Ce2Ru2Al2C (space group #12), -1.5% uniaxial strain along [100], other dimensions held by SevenNet-0 (machine-learned potential) => E_strain 1.512 meV per atom, applied uniaxial stress (σ > 0 for tension) -1.693 GPa
hanawaltite (Hg7O3Cl2), +2% biaxial strain in the (001) plane by LDA (remark: doubtful: it relaxed to a cell whose proportions differ from the given one's by over 8%) => E_strain 3.966 meV per atom, mean biaxial stress (tension positive) 1.575 GPa
ordered Hg0.5Zn0.5Se0.125S0.125Te0.75 (space group #1), +2.4% biaxial strain in the (001) plane by PBEsol => E_strain 7.948 meV per atom, mean biaxial stress (tension positive) 1.838 GPa
GaS (space group #166), +2.4% uniaxial strain along [11-20], other dimensions held by LDA => E_strain 3.946 meV per atom, applied uniaxial stress (σ > 0 for tension) 2.581 GPa, reciprocal of the direction-averaged inverse hole effective mass 0.333 m_0
CeAuGe (space group P63mc), -0.8% biaxial strain in the (11-20) plane by PET-OMat-S (machine-learned potential) => E_strain 1.191 meV per atom, mean biaxial stress (tension positive) -1.062 GPa
Si5Ge6C (space group P3m1), +0.75% uniaxial strain along [0001] by PET-OMat-S (machine-learned potential) => E_strain 0.552 meV per atom, applied uniaxial stress (σ > 0 for tension) 1.170 GPa
ordered Cd0.5Hg0.5S0.5Se0.5 (space group #156), -1.6% biaxial strain in the (0001) plane by PBEsol => E_strain 3.914 meV per atom, mean biaxial stress (tension positive) -1.393 GPa
InCr4NiSe8 (space group #216), +0.75% uniaxial strain along [001] by MACE-MPA-0 (machine-learned potential) => E_strain 0.182 meV per atom, applied uniaxial stress (σ > 0 for tension) 0.367 GPa